We ran DFT-r2SCAN on Au2Ga3Al (P-4m2) and found that its shortest Au–Al bond length is 2.60 Å and its shortest Au–Ga bond length is 2.60 Å. When Ba2Au2Al (C2/m) is calculated with DFT-r2SCAN, the shortest Au–Al bond length is 2.56 Å and the shortest Ba–Au bond length is 3.32 Å. When Sc5Pd6Cu (Immm) is calculated with DFT-r2SCAN, the shortest Sc–Pd bond length is 2.71 Å and the shortest Pd–Cu bond length is 2.82 Å. When Li2ZnGeBr6 (P1) is calculated with r2SCAN+rVV10, the shortest Zn–Br bond length is 2.36 Å, the shortest Li–Br bond length is 2.50 Å and the shortest Ge–Br bond length is 2.57 Å. We ran DFT-r2SCAN on Mn2FeSnN (P4/mmm) and found that its shortest Fe–N bond length is 1.94 Å, its shortest Mn–N bond length is 2.06 Å and its shortest Mn–Sn bond length is 2.83 Å. When La2RuAg (Fm-3m) is calculated with DFT-r2SCAN, the shortest La–Ag bond length is 3.18 Å and the shortest La–Ru bond length is 3.18 Å. We ran r2SCAN+rVV10 on C6H6Br2O3 (C2/c) and found that its shortest H–O bond length is 0.98 Å, its shortest C–H bond length is 1.08 Å, its shortest C–O bond length is 1.35 Å, its nearest-neighbour spacing d(C–C) is 1.38 Å and its shortest C–Br bond length is 1.89 Å. When LiLaTh2N4 (Cmcm) is calculated with DFT-r2SCAN, the shortest Li–N bond length is 1.97 Å, the shortest Th–N bond length is 2.42 Å and the shortest La–N bond length is 2.53 Å. We ran r2SCAN+rVV10 on Rb2Pb2Te2Se (C2/m) and found that its shortest Pb–Se bond length is 2.88 Å, its shortest Pb–Te bond length is 3.05 Å and its shortest Rb–Se bond length is 3.41 Å. We ran DFT-r2SCAN on Zr6CoZn (I4/mmm) and found that its shortest Zr–Co bond length is 2.85 Å, its shortest Zr–Zn bond length is 2.85 Å and its nearest-neighbour spacing d(Zr–Zr) is 3.18 Å. When Na2Y2B2TeO10 (P2_1/c) is calculated with DFT-r2SCAN, the shortest B–O bond length is 1.35 Å, the shortest Te–O bond length is 1.90 Å, the shortest Y–O bond length is 2.20 Å and the shortest Na–O bond length is 2.31 Å. When Y2MgAl2 (P4/mbm) is calculated with DFT-r2SCAN, the nearest-neighbour spacing d(Al–Al) is 2.64 Å, the shortest Mg–Al bond length is 2.93 Å and the shortest Y–Al bond length is 3.09 Å. When LaMgZn4 (P6/mmm) is calculated with DFT-r2SCAN, the nearest-neighbour spacing d(Zn–Zn) is 2.51 Å, the shortest Mg–Zn bond length is 2.90 Å and the shortest La–Zn bond length is 3.32 Å. We ran DFT-r2SCAN on Sr2Ag3AuIn4 (P-4m2) and found that its shortest Ag–In bond length is 2.73 Å, its shortest Au–In bond length is 2.75 Å and its shortest Sr–In bond length is 3.58 Å. We ran DFT-r2SCAN on LaAcCuO4 (I4mm) and found that its shortest Cu–O bond length is 1.91 Å, its shortest La–O bond length is 2.37 Å and its shortest Ac–O bond length is 2.45 Å. We ran DFT-r2SCAN on Nb2VIr (P42/mmc) and found that its nearest-neighbour spacing d(Nb–Nb) is 2.50 Å, its nearest-neighbour spacing d(V–V) is 2.51 Å and its shortest Nb–Ir bond length is 2.80 Å. We ran DFT-r2SCAN on Ca2Pt4AgSi3 (P-4m2) and found that its shortest Pt–Si bond length is 2.31 Å, its shortest Pt–Ag bond length is 2.62 Å and its shortest Ca–Pt bond length is 3.12 Å. When Pd4AuBi2 (C2/m) is calculated with DFT-r2SCAN, the shortest Pd–Au bond length is 2.83 Å and the shortest Pd–Bi bond length is 2.84 Å. We ran DFT-r2SCAN on Mn2B3 (Cmcm) and found that its nearest-neighbour spacing d(B–B) is 1.74 Å and its shortest Mn–B bond length is 2.16 Å. When Ce2Ir3Cu (R-3m) is calculated with DFT-r2SCAN, the shortest Ir–Cu bond length is 2.57 Å and the shortest Ce–Ir bond length is 2.99 Å. When Fe2GaAl (P4/mmm) is calculated with DFT-r2SCAN, the nearest-neighbour spacing d(Al–Al) is 2.62 Å, the nearest-neighbour spacing d(Fe–Fe) is 2.62 Å and the nearest-neighbour spacing d(Ga–Ga) is 2.62 Å. We ran DFT-r2SCAN on LaCu5Au7 (Imm2) and found that its nearest-neighbour spacing d(Cu–Cu) is 2.58 Å, its shortest Cu–Au bond length is 2.60 Å and its shortest La–Au bond length is 3.06 Å. When RhPd7Cu4 (P-1) is calculated with DFT-r2SCAN, the shortest Pd–Cu bond length is 2.61 Å and the shortest Rh–Pd bond length is 2.68 Å. When Cu3SbF12 (Im-3m) is calculated with DFT-r2SCAN, the shortest Sb–F bond length is 1.88 Å and the shortest Cu–F bond length is 1.94 Å.